Computed values

r2SCAN on HSE06 geometries run on alpha-aluminum(III) oxide in R3̄c, Zr dopant on an Al site adjacent to a Zr dopant on an Al site, spin-1/2 center with charge -1 and approximate inversion symmetry (C_i) finished: net spin on all the Al atoms = 0.03 electrons, net spin on all the O atoms = 0.30 electrons, net spin on all the Zr atoms = 0.67 electrons
DD-PBE0 on HSE06 geometries run on aluminium nitride, Ga dopant on an Al site adjacent to a Hf dopant on an Al site, 0 charge state, S = 1/2, symmetry close to C1 finished: net spin on all the Al atoms = 0.34 electrons, net spin on all the Ga atoms = 0.01 electrons, net spin on all the Hf atoms = 0.32 electrons, net spin on all the N atoms = 0.32 electrons